{"compound": "the gas-phase dissociative ionization e⁻ + GeClI3 → GeI3⁺ + Cl + 2 e⁻", "method": "PBE0-D3(BJ)//ωB97X-D3(BJ)", "remark": "not checked against measurements", "0 K thermochemical threshold energy [eV]": 11.06}
{"compound": "wurtzite AlN", "system": "germanium–oxygen defect pair (Ge_Al–O_N), defect charge -2, Cs point symmetry", "method": "r2SCAN meta-GGA", "⟨d(O–Al)⟩ (defect O, 3 neighbors, 72-site cell, 1 k-point) [Å]": 1.804, "net spin magnetic moment [Bohr magnetons]": 0}
{"compound": "C on O's site in a stack of amorphous SiO2 between Ru(0001) electrodes with 1.1 more O per nm²", "system": "2-fold Si-coordinated site in a-SiO2, 9.2 Å from the electrode's outermost plane at interface 1, 10.5×10¹³ cm⁻²", "method": "HSE06 hybrid DFT", "remark": "one site in one model; includes a wider rearrangement of the stack; includes a false magnetism of the electrode; far spins add noise; not checked against measurements", "formation energy at the electrode Fermi level, referenced to graphite and molecular O2 [eV]": 7.43}
{"compound": "baddeleyite-type HfO2", "system": "vanadium substituting for hafnium, total spin moment of 1 μB in the 0 charge state and 2 μB in the -1 charge state", "method": "HSE06 hybrid DFT", "remark": "such values missed their lab check", "E_rel (q = 0, from the q = -1 geometry) [eV]": 1.06, "Huang-Rhys parameter for charge state 0, from the relaxed geometry of charge state -1": 22, "effective vibrational quantum ħΩ at charge 0 along the generalized coordinate Q between charge states 0 and -1 [meV]": 42, "E_rel (q = -1, from the q = 0 geometry) [eV]": 1.20, "Huang-Rhys parameter for charge state -1, from the relaxed geometry of charge state 0": 26, "effective vibrational quantum ħΩ at charge -1 along the generalized coordinate Q between charge states 0 and -1 [meV]": 41}